DFT results

Task: estimate the r2SCAN result for rhombohedral Mo6Fe7(10-11) (R-3m, #166) (terminated by Mo over Fe).
Answer: outer atoms move out from slab middle (Mo) -0.43 Å

Q: What does HSE06 give for the point defect H_i in orthorhombic YWB4 (Pbam, #55)?
A: The transition level above valence band (+1/0) is 0.42 eV and the transition level below conduction band (+1/0) is 0.00 eV.

Task: estimate the r²SCAN with HSE06 band edges result for the point defect V_Cu in orthorhombic copper germanium sulphide (Imm2, #44).
Answer: transition level above valence band (0/-1) 0.04 eV and transition level below conduction band (0/-1) 0.61 eV

Task: estimate the HSE06 result for monoclinic Mg4W2O9(100) (C2/c, #15) (terminated by Mg2O over 2 O and W2O2, from the bulk band edges).
Answer: ionization energy 3.1 eV

Q: What does r²SCAN+rVV10 give for monoclinic Tl2Hg3S4(001) (C2/c, #15) (terminated by Tl over S)?
A: The tensile surface stress averaged over directions is 0.2 N/m.

Task: estimate the HSE06 result for the (110) surface of Sr5Al2As6 (Pbam) (ending in half a plane of Sr over Al, from the bulk band edges).
Answer: ionization energy 3.4 eV

Task: estimate the r²SCAN+rVV10 with HSE06 band edges result for the point defect As_Ge in monoclinic Sc2GeTe4 (C2/m, #12) (at the chemical potential limit most favorable to the defect) (remark: further charges may be stable).
Answer: formation energy with Fermi level in mid gap 0.62 eV

Task: estimate the r²SCAN with HSE06 band edges result for the point defect Ga_Cd in rhombohedral CdGaPS (R3m, #160) (at the chemical potential limit most favorable to the defect).
Answer: formation energy with Fermi level at valence band top (charge +1) -1.21 eV, formation energy with Fermi level at valence band top (charge 0) 0.90 eV and formation energy with Fermi level at valence band top (charge -1) 3.43 eV

Q: What does r2SCAN give for a vacancy of O next to a vacancy of O in wurtzite ZnO (P63mc) (remark: v_O–v_O(+4) may not be converged)?
A: The metastable transition level above valence band (+4/+3) is 0.14 eV.

Q: What does r²SCAN with HSE06 band edges give for the point defect F_O in tetragonal indium(II) oxide (I4/mmm, #139) (at the chemical potential limit most favorable to the defect)?
A: The formation energy with Fermi level at valence band top (charge +1) is -1.35 eV and the formation energy with Fermi level at valence band top (charge 0) is 0.26 eV.

Q: What does r²SCAN with HSE06 band edges give for the point defect Si_Sb in cubic Ba4Sb6O19 (I23, #197) (remark: further charges may be stable)?
A: The zero phonon line (electron capture at charge 0) is 1.40 eV, the relaxation energy (electron capture at charge 0) is 0.86 eV, the mean phonon energy (electron capture at charge 0) is 25 meV, the lower bound on the Huang Rhys factor (electron capture at charge 0) is 35.0, the classical barrier to nonradiative capture (electron capture at charge 0) is 0.09 eV and the emission peak if radiative (electron capture at charge 0) is 0.54 eV.

Task: estimate the r²SCAN with HSE06 band edges result for the point defect Al_Be in monoclinic Be2Sn2As3P (C2, #5) (at the chemical potential limit most favorable to the defect).
Answer: formation energy with Fermi level at valence band top (charge +1) -0.19 eV and formation energy with Fermi level at valence band top (charge 0) 1.15 eV

Task: estimate the HSE06 result for the point defect C_P in tetragonal MgP2 (P43212, #96) (Wyckoff 8b, (x, y, z) = (0.02, 0.02, 0.63)).
Answer: transition level above valence band (+1/0) 0.32 eV, transition level below conduction band (+1/0) 1.83 eV, transition level above valence band (0/-1) 0.96 eV and transition level below conduction band (0/-1) 1.20 eV

Q: What does r2SCAN give for Ag (Fm-3m)?
A: The nearest neighbours (Ag–Ag) is 2.90 Å.

Task: estimate the r2SCAN result for a neutral Mn vacancy in La6MnGe2S14 (P3) (Mn-rich).
Answer: unrelaxed formation energy 4.29 eV and change of net moment 3 μB

Task: estimate the r2SCAN result for F on O's site next to a vacancy of Zr in HfZrO4 (Pc) (an ordered alloy) (remark: the host may rearrange around F_O–v_Zr(0); F_O–v_Zr can rearrange into a lower defect).
Answer: transition level above valence band (0/-1) 0.93 eV

Task: estimate the r²SCAN+rVV10 with HSE06 band edges result for P on Si's site in CsSmSiS4 (P212121) (remark: 4f levels left out).
Answer: transition level above valence band (+1/-1) 2.74 eV and transition level below conduction band (+1/-1) 1.08 eV

Task: estimate the PBE0 result for the P_Si–V_Si complex in zircon (ZrSiO4) (remark: P_Si–v_Si(+1) can rearrange into a lower defect; the host may rearrange around P_Si–v_Si(+1); P_Si–v_Si can rearrange into a lower defect; v_Si(0) can rearrange into a lower defect; the host may rearrange around v_Si(0); v_Si can rearrange into a lower defect).
Answer: binding energy (positive if they attract) (P_Si(+1) + v_Si(0) → P_Si–v_Si(+1)) -0.27 eV

Task: estimate the r²SCAN with HSE06 band edges result for Mg on Al's site in CaAlO(BO3) (Ccc2) (in the growth that favours it most) (remark: further charges may be stable).
Answer: formation energy with Fermi level at valence band top (charge 0) 2.17 eV and formation energy with Fermi level at valence band top (charge -1) 4.55 eV

Task: estimate the r2SCAN result for monoclinic Ca2ZrTiN4(31-1) (P2/m, #10) (terminated by Ca2ZrTiN4 over Ca2ZrTiN4, from the bulk band edges).
Answer: electron affinity 2.4 eV

Q: What does r2SCAN give for tetragonal TbRhIn5(100) (P4/mmm, #123) (terminated by half a plane of In over TbRhIn2)?
A: The outer atoms move out from slab middle (In) is 0.00 Å.

Task: estimate the HSE06 result for Sn interstitial migration in diamond-cubic carbon (2+ charge state) (remark: r2SCAN's barrier changed by -0.55 eV from the smaller supercell to the larger, so it may not be converged in the cell's size; In r2SCAN a form with the displaced host atom further from the guest, or the host further rearranged, lies up to 0.5 eV below the lowest compact form; In earlier runs, with structures that HSE06 relaxed itself, its barrier was 4.29 eV, so r2SCAN's may not suit this or the later methods).
Answer: migration barrier (in all three dimensions) 4.10 eV

Task: estimate the r2SCAN result for cubic dizirconium carbide(111) (terminated by half a plane of C over 4 Zr).
Answer: outer atoms move out from slab middle (C) -0.33 Å

Q: What does HSE06 give for Mg on Sc's site in ScGa7N8 (Cm) (remark: further charges may be stable)?
A: The transition level above valence band (0/-1) is 0.50 eV and the transition level below conduction band (0/-1) is 2.89 eV.

Q: What does HSE06 give for beta-silver aluminium oxide(100) (terminated by O over AgAl, from the bulk band edges)?
A: The ionization energy is 6.9 eV.

Task: estimate the r2SCAN result for the (0001) surface of SrRu2O8 (R-3) (ending in O over 3 O).
Answer: tensile surface stress averaged over directions 0.4 N/m

Q: What does r2SCAN give for the (10-14) surface of Ba2NF (R-3m) (ending in Ba over NF)?
A: The surface energy is 0.3 J/m2.

Task: estimate the HSE06 result for the Al_Hf–V_O complex in monoclinic hafnium dioxide.
Answer: transition level above valence band (-1/-2) 5.60 eV and transition level below conduction band (-1/-2) 0.09 eV

Task: estimate the HSE06 result for monoclinic NbIrSe4 (Cm, #8).
Answer: calculated layer band gap 1.01 eV

Q: What does r²SCAN with HSE06 band edges give for the point defect La_Ca in monoclinic Ca4SiN4 (P21/c, #14) (atomic position 4e: 0.05, 0.08, 0.38)?
A: The transition level above valence band (+1/0) is 2.43 eV and the transition level below conduction band (+1/0) is 0.03 eV.

Q: What does r2SCAN give for InRhO3 perovskite(001) (terminated by 2 O over O, from the bulk band edges)?
A: The ionization energy is 4.9 eV.

Task: estimate the r²SCAN with HSE06 band edges result for Nb on Zr's site in Ba7Zr(BO3)6 (R-3) (remark: further charges may be stable).
Answer: transition level above valence band (0/-1) 4.06 eV and transition level below conduction band (0/-1) 1.68 eV